trigonal Ti6In2O (P-3m1, trigonal) | MACE-MPA-0 (machine-learned potential) | volume 16.4 Å³ per atom
(1 0 0) tetragonal HfTaAu surface (P4/nmm, tetragonal), 10.3 Å thick layer | optB86b-vdW | density of states within about 0.2 eV of the Fermi level 0.864 states/eV per atom
tetragonal V2CuAl (P4/mmm, tetragonal), neutral aluminum antisite on the vanadium site, 32-atom supercell | PBEsol | density of states within about 0.4 eV of the Fermi level 0.751 states/eV per atom
Y4Ru3Ni (I4/mmm) | HSE06 (remark: doubtful: it includes the strain energy of another functional's geometry) | energy of formation -0.45 eV per atom